First-principles data

crystal; symmetry; system; method; result
monoclinic Sc8NiSn2; #12; Sn-119 Mossbauer data; r²SCAN; "isomer shift against CaSnO3 or SnO2 (Sn) 1.65 mm/s; quadrupole splitting (Sn) -0.48 mm/s; field gradient Vzz (Sn) 5.80 ×10²¹ V/m²; field gradient's asymmetry (Sn) 0.01"
tetragonal La2RhPd3P4; #115; -; r²SCAN; "mean Bader basin volume (La) 20.3 Å³; mean Bader basin volume (Rh) 17.8 Å³; mean Bader basin volume (Pd) 17.1 Å³; mean Bader basin volume (P) 17.0 Å³"
tetragonal SrLa2Zn; #123; -; r²SCAN; "electrons per atom (filled shells, La 5d) 2.6; band centre from the Fermi level (filled shells, La 5d) -1.25 eV; electrons per atom (filled shells, La 4f) 0.1; band centre from the Fermi level (filled shells, La 4f) -0.87 eV; electrons per atom (filled shells, Zn 3d) 9.9; band centre from the Fermi level (filled shells, Zn 3d) -7.24 eV"
Ca2HgO2Br2; C2/m; -; r²SCAN; calculated band gap 3.49 eV
orthorhombic WMo3Cr4; #47; -; r²SCAN; "interband ε2 (0.5 eV) 18; interband ε2 (0.75 eV) 24; interband ε2 (1 eV) 25; interband ε2 (1.25 eV) 45; interband ε2 (1.5 eV) 44; interband ε2 (2 eV) 34"
tetragonal HfZr2Zn2; #127; -; r²SCAN; "shear modulus 47.2 GPa; Young's modulus 124 GPa; Poisson ratio 0.31; density 8.36 g/cm³; hydrostatic bulk modulus 111 GPa; universal anisotropy index 0.28"
tetragonal Ta2Ga; #140; -; r²SCAN; "elastic constant (C11) 340 GPa; elastic constant (C12) 148 GPa; elastic constant (C13) 125 GPa; elastic constant (C33) 363 GPa; elastic constant (C44) 162 GPa; elastic constant (C66) 131 GPa"
Sc3Pd5Ag; P63/mcm; -; r²SCAN; "unscreened plasma energy of free electrons 4.86 eV; least unscreened plasma energy over polarisations 4.68 eV; lowest plasmon 9.24 eV; sunlight absorbed by an opaque piece 42 %; daylight through a 10 nm film 34 %; width of hyperbolic range 0.00 eV"
orthorhombic Zr2Co2Si; #65; -; r²SCAN; "field gradient Vzz (Zr) -3.81 ×10²¹ V/m²; field gradient's asymmetry (Zr) 0.47; quadrupole coupling size (Zr) 16.2 MHz; highest NQR line (Zr) 4.68 MHz; field gradient Vzz (Co) 8.76 ×10²¹ V/m²; field gradient's asymmetry (Co) 0.30"
hexagonal Nb3VTe6; #182; -; HSE06; calculated band gap 0.00 eV
hexagonal LiNb2B6; #191; -; r²SCAN; mean interband ε2 from 800 to 2500 nm 24
NaCuZrCl6; P-31c; -; r²SCAN+rVV10; energy of formation -1.80 eV per atom